Hf$_{2}$Fe$_{3}$Co (R$\bar{3}$m); DFT (r2SCAN); principal EFG component V$_{zz}$ at the Co site -4.30 ×10²¹ V/m²; η$_{Q}$(Co) 0.00; magnitude of the Co quadrupole coupling constant 43.7 MHz; Co NQR frequency ν$_{NQR}$ (highest line) 9.37 MHz
Rb$_{2}$TeCl$_{2}$F$_{4}$ (I4/mmm); r2SCAN+rVV10; principal EFG component V$_{zz}$ at the Rb site -6.69 ×10²¹ V/m²; η$_{Q}$(Rb) 0.00; magnitude of the Rb quadrupole coupling constant 21.6 MHz; Rb NQR frequency ν$_{NQR}$ (highest line) 10.8 MHz; principal EFG component V$_{zz}$ at the Te site -12.2 ×10²¹ V/m²; η$_{Q}$(Te) 0.00
Ba$_{2}$Sr$_{5}$Sb$_{3}$O$_{2}$ (I4/mmm); r2SCAN+rVV10; principal EFG component V$_{zz}$ at the Ba site 4.95 ×10²¹ V/m²; η$_{Q}$(Ba) 0.00; magnitude of the Ba quadrupole coupling constant 28.2 MHz; Ba NQR frequency ν$_{NQR}$ (highest line) 14.1 MHz; principal EFG component V$_{zz}$ at the O site 0.86 ×10²¹ V/m²; η$_{Q}$(O) 0.00
LaCo$_{2}$Ga$_{2}$B (P4/mmm); DFT (r2SCAN); principal EFG component V$_{zz}$ at the La site -8.70 ×10²¹ V/m²; η$_{Q}$(La) 0.00; magnitude of the La quadrupole coupling constant 43.3 MHz; La NQR frequency ν$_{NQR}$ (highest line) 9.29 MHz; principal EFG component V$_{zz}$ at the Co site 2.76 ×10²¹ V/m²; η$_{Q}$(Co) 1
Y$_{2}$MnCo$_{3}$Ge$_{4}$ (P$\bar{4}$m2); DFT (r2SCAN); principal EFG component V$_{zz}$ at the Y site 2.69 ×10²¹ V/m²; η$_{Q}$(Y) 0.20; principal EFG component V$_{zz}$ at the Mn site 0.33 ×10²¹ V/m²; η$_{Q}$(Mn) 0.00; magnitude of the Mn quadrupole coupling constant 2.62 MHz; Mn NQR frequency ν$_{NQR}$ (highest line) 0.786 MHz
BaRu(BO3)2 (R-3c); DFT (r2SCAN); principal EFG component V$_{zz}$ at the O site 8.02 ×10²¹ V/m²; η$_{Q}$(O) 0.68; magnitude of the O quadrupole coupling constant 4.97 MHz; O NQR frequency ν$_{NQR}$ (highest line) 1.39 MHz
Ba$_{2}$RhTeO$_{6}$ (R$\bar{3}$m); DFT (r2SCAN); principal EFG component V$_{zz}$ at the Rh site 2.78 ×10²¹ V/m²; η$_{Q}$(Rh) 0.00
La$_{2}$MnIn$_{8}$ (P4/mmm); DFT (r2SCAN); principal EFG component V$_{zz}$ at the La site -0.95 ×10²¹ V/m²; η$_{Q}$(La) 0.00; magnitude of the La quadrupole coupling constant 4.75 MHz; La NQR frequency ν$_{NQR}$ (highest line) 1.02 MHz; principal EFG component V$_{zz}$ at the Mn site -1.00 ×10²¹ V/m²; η$_{Q}$(Mn) 0.00
La$_{2}$Rh$_{5}$Cu$_{2}$In (P4/mbm); DFT (r2SCAN); principal EFG component V$_{zz}$ at the La site 5.18 ×10²¹ V/m²; η$_{Q}$(La) 0.11; magnitude of the La quadrupole coupling constant 25.8 MHz; La NQR frequency ν$_{NQR}$ (highest line) 5.53 MHz; principal EFG component V$_{zz}$ at the Cu site -6.93 ×10²¹ V/m²; η$_{Q}$(Cu) 0.54
AgC$_{4}$NH$_{3}$I (P$\bar{1}$); r2SCAN+rVV10; principal EFG component V$_{zz}$ at the Ag site -6.29 ×10²¹ V/m²; η$_{Q}$(Ag) 0.48; principal EFG component V$_{zz}$ at the N site -7.04 ×10²¹ V/m²; η$_{Q}$(N) 0.10; magnitude of the N quadrupole coupling constant 3.48 MHz; N NQR frequency ν$_{NQR}$ (highest line) 2.70 MHz
Ba$_{2}$MnSi$_{2}$O$_{7}$ (P4$_{2}$/mnm); r2SCAN+U; principal EFG component V$_{zz}$ at the Mn site 3.87 ×10²¹ V/m²; η$_{Q}$(Mn) 0.00; magnitude of the Mn quadrupole coupling constant 30.9 MHz; Mn NQR frequency ν$_{NQR}$ (highest line) 9.27 MHz; principal EFG component V$_{zz}$ at the Si site 3.36 ×10²¹ V/m²; η$_{Q}$(Si) 0.65
SrSn$_{2}$GeBr$_{8}$ (P2/m); r2SCAN+rVV10; principal EFG component V$_{zz}$ at the Ge site -0.80 ×10²¹ V/m²; η$_{Q}$(Ge) 0.24; magnitude of the Ge quadrupole coupling constant 3.78 MHz; Ge NQR frequency ν$_{NQR}$ (highest line) 0.627 MHz